{"compound": "aqueous Si–N cleavage in a silicon nitride cluster model (ring Si(NH2)2NH(SiH2NH)2, site Si(NH2)2-NH, etchant H3PO4)", "system": "3 further explicit waters, etchant at 1 mol/L, associative path", "method": "B3LYP-D4/C-PCM", "remark": "this method missed its lab check; ωB97M-V's Si-N barriers are far below those from measured etch rates", "Gibbs free energy rise ΔG (25 °C, between the two barrier-defining points of ωB97M-V) [kJ/mol]": 27.5}
{"compound": "aqueous cleavage of the Si-H bond of SiH-H on an edge of a ten-atom cage cut from silicon and capped with H, as on a (100) face (a cluster model of silicon) by HF", "system": "3 further explicit waters, etchant at 1 mol/L, associative path", "method": "B3LYP-D4/C-PCM", "remark": "this method missed its lab check", "Gibbs free energy rise ΔG (25 °C, between the two barrier-defining points of ωB97M-V) [kJ/mol]": 99.8}
{"compound": "attack by two HF(aq) on the SiN_x model cluster SiF3-N(SiH3)2 with rupture of the Si–N bond", "system": "3 further explicit waters, etchant at 1 mol/L, its parts already together, associative path", "method": "B3LYP-D4/C-PCM", "remark": "this method missed its lab check; ωB97M-V's Si-N barriers are far below those from measured etch rates", "Gibbs free energy rise ΔG (25 °C, between the two barrier-defining points of ωB97M-V) [kJ/mol]": 42.6}
{"compound": "the aqueous cleavage of the Si-N bond of Si(NH2)3-NHSi(OH)3 (a cluster model of silicon nitride) by OH⁻", "system": "3 further explicit waters, etchant at 1 mol/L, associative path", "method": "B3LYP-D4/C-PCM", "remark": "this method missed its lab check; ωB97M-V's Si-N barriers are far below those from measured etch rates", "Gibbs free energy rise ΔG (25 °C, between the two barrier-defining points of ωB97M-V) [kJ/mol]": 65.0}
{"compound": "Sn–O bond-breaking reaction of H2SO4 with the Sn(CH3)(OH)2-OSn(OH)2CH3 cluster (Sn-oxo photoresist model) in water", "system": "3 further explicit waters, etchant at 1 mol/L, its parts already together, a path on which the metal first binds the new group", "method": "B3LYP-D4/C-PCM", "remark": "this method missed its lab check; the metal has fewer neighbors than in many solids, so may react far more easily than its film; the metal may hold too few waters; ωB97M-V's barriers on metals are below measured ones; forms with a further bridge, which can be much lower, were left out", "Gibbs free energy rise ΔG (25 °C, between the two barrier-defining points of ωB97M-V) [kJ/mol]": 26.9}
{"compound": "aqueous Ge-Si scission with OH⁻ as the etching species (GeH2(OH)-SiH3 cluster for SiGe)", "system": "3 further explicit waters, etchant at 1 mol/L, associative path", "method": "B3LYP-D4/C-PCM", "remark": "this method missed its lab check; ωB97M-V's barriers for Ge and SiGe are far above those from measured etch rates", "Gibbs free energy rise ΔG (25 °C, between the two barrier-defining points of ωB97M-V) [kJ/mol]": 106.3}
{"compound": "reaction of the Cl⁻ anion with Al(OH)2(H2O)–NHAl(OH)2(H2O) (model compound for AlN) that cleaves the Al–N linkage in water", "system": "3 further explicit waters, etchant at 1 mol/L, a path on which the metal first binds the new group", "method": "B3LYP-D4/C-PCM", "remark": "this method missed its lab check; the metal has fewer neighbors than in many solids, so may react far more easily than its film; the metal may hold too few waters; ωB97M-V's barriers on metals are below measured ones; forms with a further bridge, which can be much lower, were left out", "Gibbs free energy rise ΔG (25 °C, between the two barrier-defining points of ωB97M-V) [kJ/mol]": 52.8}
{"compound": "wet-etch step in which aqueous H2F3⁻ breaks the Si-H bond in silicon native oxide (modeled as the cluster Si(OSiH3)3-H)", "system": "3 further explicit waters, etchant at 1 mol/L, associative path", "method": "B3LYP-D4/C-PCM", "remark": "this method missed its lab check; B3LYP-D4 and ωB97M-V disagree, so the saddle may be misplaced", "Gibbs free energy rise ΔG (25 °C, between the two barrier-defining points of ωB97M-V) [kJ/mol]": 110.3}
{"compound": "aqueous Ge-O scission with HCl as the etching species (GeCl2(OH)-OGeH3 cluster for GeO2)", "system": "3 further explicit waters, etchant at 1 mol/L, its parts already together, associative path", "method": "B3LYP-D4/C-PCM", "remark": "this method missed its lab check", "Gibbs free energy rise ΔG (25 °C, between the two barrier-defining points of ωB97M-V) [kJ/mol]": 38.7}
{"compound": "aqueous oxidation of the Si-H bond of Si(SiH3)3-H (a cluster model of silicon) by peracetic acid with HF", "system": "3 further explicit waters, etchant at 1 mol/L, its parts already together, one-step oxidation", "method": "B3LYP-D4/C-PCM", "remark": "this method missed its lab check; B3LYP-D4 and ωB97M-V disagree, so the saddle may be misplaced", "Gibbs free energy rise ΔG (25 °C, between the two barrier-defining points of ωB97M-V) [kJ/mol]": 100.4}
{"compound": "In-O bond breaking by HF(aq) plus H3O⁺(aq) in In2O3 modeled as an In(OH)F(H2O)-OIn(OH)2(H2O) cluster", "system": "3 further explicit waters, etchant at 1 mol/L, its parts already together, a path on which the metal first binds the new group", "method": "B3LYP-D4/C-PCM", "remark": "this method missed its lab check; the metal has fewer neighbors than in many solids, so may react far more easily than its film; the metal may hold too few waters; ωB97M-V's barriers on metals are below measured ones; forms with a further bridge, which can be much lower, were left out", "Gibbs free energy rise ΔG (25 °C, between the two barrier-defining points of ωB97M-V) [kJ/mol]": 39.1}
{"compound": "silicon nitride wet-etch step in which aqueous F⁻ with NH4⁺ breaks the Si-N bond of the model cluster SiF3-N(SiH3)2", "system": "3 further explicit waters, etchant at 1 mol/L, its parts already together, associative path", "method": "B3LYP-D4/C-PCM", "remark": "this method missed its lab check; ωB97M-V's Si-N barriers are far below those from measured etch rates", "Gibbs free energy rise ΔG (25 °C, between the two barrier-defining points of ωB97M-V) [kJ/mol]": 43.8}